Computed values

1. M'-type TaDyO4(1 1 -1) slab, terminated by O over 2 O, from the bulk band edges: HSE06 (remark: 4f levels left out) ionization potential 8.3 eV
2. monoclinic CrPb2F7(1 0 -2) slab (P2_1/c), terminated by F over F, F and F, from the bulk band edges: HSE06 ionization potential 8.1 eV
3. orthorhombic SnBeAsP(0 1 0) slab (I2_12_12_1), terminated by As over a half layer of P and Be2Sn2, from the bulk band edges: HSE06 ionization potential 5.3 eV
4. cubic Au3La3Sb4(2 1 1) slab (I-43d), terminated by Sb over La, from the bulk band edges: HSE06 ionization potential 4.3 eV
5. tetragonal ZrHfO4(2 1 1) slab (I4_1md), terminated by O over Hf, O, O and Hf, from the bulk band edges: HSE06 ionization potential 7.8 eV
6. orthorhombic CaAlO4B(1 3 0) slab (Ccc2), terminated by O over O (out of 3 O), CaAl, AlO, O2B, 2 O (out of 3 O), O and CaB, from the bulk band edges: r²SCAN ionization potential 8.0 eV
7. orthorhombic RhCuSiS4(1 0 1) slab (Imma), terminated by Si over Cu, from the bulk band edges: HSE06 ionization potential 5.6 eV
8. tetragonal Bi3Ba5O(0 0 1) slab (I4/mcm), terminated by 0.5 Ba (out of 2 Ba) over BaBi2, from the bulk band edges: r2SCAN+rVV10 ionization potential 2.2 eV
9. monoclinic Ba3Si2As4(0 1 0) slab (C2/c), terminated by Ba over Ba and 2 As, from the bulk band edges: HSE06 ionization potential 3.5 eV
10. monoclinic C8HN4O2Rb(1 0 0) slab (P2_1/c), terminated by a half layer of OH over a half layer of RbCN2, a half layer of CN, a half layer of C, a half layer of CO, a half layer of CN, a half layer of C, a half layer of C, a half layer of CN, a half layer of CO, a half layer of C, a half layer of CN, a half layer of RbCN2, a half layer of OH and OH, from the bulk band edges: HSE06 ionization potential 5.9 eV
11. Si2BP (I-42d), (101) surface, ending in Si over P, from the bulk band edges: HSE06 ionization potential 5.1 eV
12. monoclinic Bi2BaO4(2 0 1) slab (C2/m), terminated by Bi over O, from the bulk band edges: r2SCAN+rVV10 ionization potential 4.6 eV
13. Ag3SbF12 (P-1), (001) surface, ending in half a plane of F over F and 2 F, from the bulk band edges: r²SCAN ionization potential 8.9 eV
14. K2MoO4 (C2/m), (100) surface, ending in K over O, 2 O, K and MoO, from the bulk band edges: HSE06 ionization potential 5.8 eV
15. tetragonal AlCuGeSe4(1 1 0) slab (I-4), terminated by a half layer of AlSe2 over Se, from the bulk band edges: HSE06 ionization potential 6.8 eV
16. Ti3Sn2O10 (Cmm2), (010) surface, ending in 5 O over Ti6Sn4O10, from the bulk band edges: r²SCAN ionization potential 7.4 eV
17. Sb2S3 (C2/m), (001) surface, ending in S over Sb, from the bulk band edges: HSE06 ionization potential 6.1 eV
18. tetragonal Ca4As2S(1 0 0) slab (I-42d), terminated by a half layer of Ca over 2 S, from the bulk band edges: r²SCAN ionization potential 3.5 eV
19. triclinic MoVCrO7(0 1 0) slab (P-1), terminated by O over CrO2, from the bulk band edges: HSE06 ionization potential 7.9 eV
20. monoclinic SrFe3O13P3(1 0 -1) slab (P2_1/m), terminated by SrO over P, from the bulk band edges: HSE06 ionization potential 7.0 eV
21. monoclinic CsOH·3H2O(0 0 1) slab (P2_1/c), terminated by H over H, from the bulk band edges: HSE06 ionization potential 6.4 eV
22. monoclinic Cu2UO10P2(0 0 1) slab (C2/m), terminated by a half layer of Cu over O, from the bulk band edges: r²SCAN ionization potential 7.3 eV
23. Aurivillius-phase W2Bi2O9(0 1 0) slab (Pbcn), terminated by 2 O over 4 O, from the bulk band edges: HSE06 ionization potential 8.1 eV
24. monoclinic NbLi3O4(0 1 1) slab (P2/c), terminated by Li2O over O, from the bulk band edges: HSE06 ionization potential 7.4 eV